DFT results

According to r2SCAN, Au₄Ga₃ (I4/mmm) has a N_5d(EF) of Au in states/(eV·Au atom) of 0.063, a N_4s(EF) of Ga in states/(eV·Ga atom) of 0.098 and a N_4p(EF) of Ga in states/(eV·Ga atom) of 0.22. At the r2SCAN level, CaLaS₂ (P4/mmm) shows a N_3d(EF) of Ca in states/(eV·Ca atom) of 0.26, a N_5d(EF) of La in states/(eV·La atom) of 0.69, a N_4f(EF) of La in states/(eV·La atom) of 0.14 and a N_3p(EF) of S in states/(eV·S atom) of 0.035. At the r2SCAN level, MgRhIrIn (F-43m) shows a N_4d(EF) of Rh in states/(eV·Rh atom) of 0.39, a N_5d(EF) of Ir in states/(eV·Ir atom) of 0.40, a N_5s(EF) of In in states/(eV·In atom) of 0.038 and a N_5p(EF) of In in states/(eV·In atom) of 0.17. According to r2SCAN, FeIrRh₆ (Fm-3m) has a N_3d(EF) of Fe in states/(eV·Fe atom) of 0.45, a N_4d(EF) of Rh in states/(eV·Rh atom) of 0.83 and a N_5d(EF) of Ir in states/(eV·Ir atom) of 0.92.